Simulation summary

1. ordered Rb0.5Na0.5ZnP (P-3m1, #164): LAK total magnetic moment per atom 0.00 μB/atom
2. KAlSeS (I2_12_12_1, #24): GGA-PBE total magnetic moment per atom 0.00 μB/atom
3. Zr5Os3C (P4/mmm, #123): r²SCAN total magnetic moment per atom 0.00 μB/atom
4. V2Bi (I4/mmm): r²SCAN (remark: the magnetic order is undecided) total magnetic moment per atom 0.00 μB/atom